* hexagonal YLaNi4Ga2 [P-6m2]: DFT (r2SCAN) density 7.224 g/cm³, mean distance to the nearest neighbour 2.520 Å, lattice constant a 4.137 Å, lattice constant c 9.336 Å, mean distance from the La site to its 14 nearest neighbours 3.202 Å
* Mg2ZrO4 [C2/m]: mBJ calculated smallest direct gap 5.331 eV
* triclinic PN2F5 [P1], at p = 1.5 GPa: vdW-DF2 lowest optical phonon at the zone centre (negative if imaginary) 43.12 cm⁻¹
* cubic Co2FeAl [Fm-3m], uniaxial [111] strain of -0.75%: PBEsol+DMFT calculated band gap 0.00 eV
* cubic Ta3Ru [Pm-3n]: MACE-MPA-0 (machine-learned potential) volume 16.8 Å³/atom
* stannite Cu2ZnGeS4 [I-42m]: M05-2X calculated band gap 4.46 eV; vs measured: band gap = 2.25 eV (stannite, 300 K, direct)
* Mn2YBiO6 [R3]: DFT (PBEsol) shear modulus (Hill average) 52.28 GPa, Young's modulus (Hill average) 139.9 GPa, elastic constant C11 264.7 GPa, elastic constant C12 167.9 GPa, elastic constant C13 95.18 GPa, elastic constant C33 149.7 GPa
* cubic Mn2CoAl [F-43m], biaxial ε_∥ = +1.5%, (110) plane: DFT (r2SCAN) (remark: doubtful: the run may have ended in a false, metastable or unconverged electronic or spin state) density 6.192 g/cm³, mean distance to the nearest neighbour 2.547 Å, shortest distance from Mn to its first shell of neighbours 2.542 Å, longest distance from Mn to its first shell of neighbours 2.606 Å
* triclinic ordered NbOI0.5Br1.5 [P1]: DD-r2SCANH calculated band gap 2.12 eV
* monoclinic VW2 [C2/m]: DFT (r2SCAN) lattice constant a 9.314 Å, lattice constant b 4.382 Å, lattice constant c 5.371 Å, density 15.47 g/cm³, mean distance to the nearest neighbour 2.674 Å, β of the conventional cell 124.9 °
* tetragonal YScAg [I4mm]: hybrid DFT (HSE06) calculated band gap 0.00 eV
* tetragonal NbCo3Al2 [P4/mmm]: hybrid DFT (HSE06) elastic constant C33 367.5 GPa, elastic constant C44 141.8 GPa, Poisson's ratio (Hill average) 0.253, longitudinal speed of sound in a polycrystal 7.142 km/s, transverse speed of sound in a polycrystal 4.105 km/s, elastic Debye temperature 593.7 K